DFT results

r2SCAN gives Sbᵢ migration in rutile GeO₂ [P4₂/mnm] (path: the lowest for long-range travel, charge +3) (remark: a rival form or path lies close; not checked against measurements) a lowest eigenvalue of the saddle-point elastic dipole tensor relative to the orientation-averaged ground state (positive for lattice expansion) of -18.6 eV, an intermediate principal value of the saddle-point elastic dipole tensor relative to the orientation-averaged ground state (positive = expansive) of 1.8 eV and a maximum eigenvalue of the elastic dipole difference P_saddle − ⟨Pgs⟩, with ⟨ ⟩ the average over orientations (positive = expansive) of 12.1 eV.

PBEsol predicts that Crᵢ migration in cubic BN [F4̄3m] (path: the lowest for long-range travel, charge +2) (remark: not checked against measurements) has a lowest eigenvalue of the saddle-point elastic dipole tensor relative to the orientation-averaged ground state (positive for lattice expansion) of -19.9 eV, an intermediate principal value of the saddle-point elastic dipole tensor relative to the orientation-averaged ground state (positive = expansive) of -5.0 eV and a maximum eigenvalue of the elastic dipole difference P_saddle − ⟨Pgs⟩, with ⟨ ⟩ the average over orientations (positive = expansive) of 33.5 eV.